First-principles data

Task: estimate the transition-state theory on r2SCAN+rVV10 result for the reaction MoO2Cl2 → MoO2Cl* + Cl* at a full inhibitor layer of hexanethiol (bound by HexSH → C6H13* + S* + ½ H2; 2.6 per nm²), less one molecule per cell, on bare Mo(110) (1.54 nm² cell, gas at 10 Pa) (remark: not checked against measurements; an upper limit; with estimated vibrations).
Answer: log10 of the reaction probability per collision (400 °C) 0.0

Task: estimate the transition-state theory with Eckart tunneling on ωB97M-V//ωB97X-D3(BJ) result for the reaction of SiH3N(CH3)2 with CH3OH to form SiH3OCH3 and HN(CH3)2 in the gas phase (remark: this method missed its lab check on rates).
Answer: log10 of the reaction probability per collision (100 °C, high-pressure limit) -12.8, log10 of the reaction probability per collision (200 °C, high-pressure limit) -11.4, log10 of the reaction probability per collision (300 °C, high-pressure limit) -10.4 and log10 of the reaction probability per collision (400 °C, high-pressure limit) -9.7

Task: estimate the transition-state theory with Eckart tunneling on ωB97M-V//ωB97X-D3(BJ) result for the homogeneous gas-phase ligand metathesis TaCl5 + SiH3N(CH3)2 → Ta(N(CH3)2)Cl4 + SiH3Cl (remark: not checked against measurements).
Answer: log10 of the reaction probability per collision (100 °C, high-pressure limit) -8.3, log10 of the reaction probability per collision (200 °C, high-pressure limit) -8.0, log10 of the reaction probability per collision (300 °C, high-pressure limit) -7.7 and log10 of the reaction probability per collision (400 °C, high-pressure limit) -7.5

Q: What does transition-state theory on optB88-vdW//r2SCAN+rVV10 give for the reaction MoOF4 → MoF4* + O* on bare W(110) (1.13 nm² cell, gas at 10 Pa) (remark: r2SCAN+rVV10 missed its lab check on sticking probabilities; a higher saddle may lie on the way)?
A: The log10 of the reaction probability per collision (250 °C) is 0.0.

Q: What does transition-state theory with Eckart tunneling on ωB97M-V//ωB97X-D3(BJ) give for the gas-phase protolysis TiCl4 + N2H4 → Ti(NH2NH)Cl3 + HCl (remark: this method missed its lab check on rates)?
A: The log10 of the reaction probability per collision (100 °C, high-pressure limit) is -6.7, the log10 of the reaction probability per collision (200 °C, high-pressure limit) is -6.3, the log10 of the reaction probability per collision (300 °C, high-pressure limit) is -6.1 and the log10 of the reaction probability per collision (400 °C, high-pressure limit) is -5.9.

Task: estimate the transition-state theory on rev-vdW-DF2//r2SCAN+rVV10 result for the reaction Ru(EtCp)2 → C14H17Ru* + H* (by C-H scission; Ru(EtCp)2 = bis(ethylcyclopentadienyl)ruthenium) at a full inhibitor layer of chlorotrimethylsilane (bound by SiMe3Cl → SiC3H8Cl* + ½ H2; 1.9 per nm²) on clean Ru(0001) surface (cell footprint 1.57 nm², gas pressure set to 10 Pa) (remark: not checked against measurements; an unconfirmed saddle; other bonds change too; the inhibitors move aside, over an unknown barrier; with estimated vibrations).
Answer: log10 of the reaction probability per collision (250 °C) 0.0

Task: estimate the transition-state theory with Eckart tunneling on ωB97M-V//ωB97X-D3(BJ) result for the gas-phase protolysis Pt(MeCp)(CH3)3 + HI → Pt(CH3)3I + MeCpH (MeCpH: 1-methylcyclopentadiene) (remark: this method missed its lab check on rates).
Answer: log10 of the reaction probability per collision (100 °C, high-pressure limit) -14.3, log10 of the reaction probability per collision (200 °C, high-pressure limit) -12.2, log10 of the reaction probability per collision (300 °C, high-pressure limit) -10.9 and log10 of the reaction probability per collision (400 °C, high-pressure limit) -9.9

Task: estimate the transition-state theory with Eckart tunneling on ωB97M-V//ωB97X-D3(BJ) result for the gas-phase reaction Si(CH3)2(N(CH3)2)2 + SiCl(OSiH3)3 → SiCl(CH3)2(N(CH3)2) + Si(OSiH3)3(N(CH3)2) (second reactant: a molecular model of a chloride; surface modeled: silica) (remark: not checked against measurements; part of the path wasn't followed, so the barrier may be higher).
Answer: log10 of the reaction probability per collision (100 °C, high-pressure limit) -21.4, log10 of the reaction probability per collision (200 °C, high-pressure limit) -18.8, log10 of the reaction probability per collision (300 °C, high-pressure limit) -17.0 and log10 of the reaction probability per collision (400 °C, high-pressure limit) -15.7

Task: estimate the transition-state theory on ωB97M-V//r2SCAN+rVV10 result for the reaction O-H* + SiHCl3 → O-SiHCl2* + HCl on amorphous Si2N2O with 1.7 NH2, 3.4 OH and 3.4 NH per nm² (1.18 nm² cell, gas at 10 Pa) (remark: r2SCAN+rVV10 missed its lab check on sticking probabilities; its edge-sharing tetrahedra may be unusually reactive; one patch of a glass that a learned potential made; the slab has a lower form).
Answer: log10 of the reaction probability per collision (250 °C) -4.6

Q: What does transition-state theory with Eckart tunneling on ωB97M-V//ωB97X-D3(BJ) give for the gas-phase insertion SiH4 + SiH2 → Si2H6 (remark: this method missed its lab check on rates; part of the path wasn't followed, so the barrier may be higher; overstated, as the saddle lies below the reactants; may be far slower at low pressure)?
A: The log10 of the reaction probability per collision (100 °C, high-pressure limit) is 0.0, the log10 of the reaction probability per collision (200 °C, high-pressure limit) is -0.1, the log10 of the reaction probability per collision (300 °C, high-pressure limit) is -0.3 and the log10 of the reaction probability per collision (400 °C, high-pressure limit) is -0.6.

Task: estimate the transition-state theory on optB88-vdW//r2SCAN+rVV10 result for the reaction [C4H10N]* + Ru(tmm)(CO)3 → [C4H10N]Ru(tmm)(CO)2* + CO (Ru(tmm)(CO)3 = tricarbonyl(trimethylenemethane)ruthenium) at a full inhibitor layer of butylamine (bound by BuNH2 → C4H10N* + ½ H2; 5.6 per nm²) on bare TiN(100) (1.78 nm² cell, gas at 10 Pa) (remark: not checked against measurements; from a constrained structure, not a true saddle; with estimated vibrations).
Answer: log10 of the reaction probability per collision (250 °C) -40.4

Task: estimate the transition-state theory with Eckart tunneling on ωB97M-V//ωB97X-D3(BJ) result for the gas-phase addition OsO4 + CH4 → OsO2(CH3O)(OH) (remark: not checked against measurements; may be far slower at low pressure).
Answer: log10 of the reaction probability per collision (100 °C, high-pressure limit) -27.9, log10 of the reaction probability per collision (200 °C, high-pressure limit) -22.8, log10 of the reaction probability per collision (300 °C, high-pressure limit) -19.3 and log10 of the reaction probability per collision (400 °C, high-pressure limit) -16.9

Task: estimate the transition-state theory with Eckart tunneling on ωB97M-V//ωB97X-D3(BJ) result for the gas-phase protolysis MoOCl4 + (CH3)2NNH2 → MoO(CH3N(CH3)NH)Cl3 + HCl (remark: this method missed its lab check on rates; overstated, as the saddle lies below the reactants).
Answer: log10 of the reaction probability per collision (100 °C, high-pressure limit) -0.1, log10 of the reaction probability per collision (200 °C, high-pressure limit) -0.8, log10 of the reaction probability per collision (300 °C, high-pressure limit) -1.7 and log10 of the reaction probability per collision (400 °C, high-pressure limit) -2.4

Q: What does transition-state theory on r2SCAN+rVV10 give for the reaction MoOCl4 → MoOCl3* + Cl* on dried amorphous SiO2, with strained, exposed Si and 1.4 free OH per nm² (1.45 nm² cell, gas at 10 Pa) (remark: this method missed its lab check on sticking probabilities; a higher saddle may lie on the way; an upper limit; no saddle was found; one patch of a glass that a learned potential made; the slab has a lower form)?
A: The log10 of the reaction probability per collision (250 °C) is 0.0.

Task: estimate the transition-state theory with Eckart tunneling on ωB97M-V//ωB97X-D3(BJ) result for the gas-phase reaction HfCpCl3 + C6H5OH → Hf(OC6H5)Cl3 + CpH (second reactant: a molecular model of a phenolic hydroxyl; surface modeled: an oxidised carbon mask, or a resist) (remark: not checked against measurements).
Answer: log10 of the reaction probability per collision (100 °C, high-pressure limit) -17.1, log10 of the reaction probability per collision (200 °C, high-pressure limit) -15.0, log10 of the reaction probability per collision (300 °C, high-pressure limit) -13.6 and log10 of the reaction probability per collision (400 °C, high-pressure limit) -12.5

Q: What does transition-state theory on optB88-vdW//r2SCAN+rVV10 give for the reaction HfCl4 → HfCl3* + Cl* on bare WC(0001), ending in W (0.88 nm² cell, gas at 10 Pa) (remark: r2SCAN+rVV10 missed its lab check on sticking probabilities; a higher saddle may lie on the way; a lower, reacted state exists; an upper limit; no saddle was found)?
A: The log10 of the reaction probability per collision (250 °C) is 0.0.